{"compound": "Pd2LaEuSb2", "space_group": "P-3m1", "method": "HSE06", "polycrystalline shear wave velocity [km/s]": 1.927, "ΘD (elastic) [K]": 216.6}
{"compound": "VTiC", "space_group": "Pmn21", "method": "r²SCAN+SOC", "volume [Å3/atom]": 12.0}
{"compound": "SnPtS4", "space_group": "P3m1", "system": "2 + 2 superlattice", "method": "rev-vdW-DF2", "lattice thermal conductivity (κxx + κyy + κzz)/3 at 300 K [W/(m·K)]": 29.88, "lattice contribution to the thermal conductivity normal to the c axis at 300 K [W/(m·K)]": 44.35, "lattice thermal conductivity in the c direction at 300 K [W/(m·K)]": 0.932, "average κL at 300 K (isotopically pure) [W/(m·K)]": 30.87}
{"compound": "Ca2N2H", "space_group": "C2/c", "method": "r2SCAN", "volume [Å3/atom]": 14.8}
{"compound": "GaHfSe", "space_group": "P4/nmm", "method": "MACE-MPA-0 (machine-learned potential)", "lowest q = 0 optical phonon frequency ν_opt (minus sign if imaginary) [cm^-1]": 73.13}
{"compound": "InB4N5", "space_group": "Imm2", "method": "LDA", "formation energy from the elements [eV atom⁻¹]": -0.95}
{"compound": "InPdTi", "space_group": "P63/mmc", "method": "MACE-MPA-0 (machine-learned potential)", "volume [Å3/atom]": 17.5}
{"compound": "Pb4SrS5", "space_group": "Immm", "method": "MACE-MPA-0 (machine-learned potential)", "ΘD (elastic) [K]": 218.5}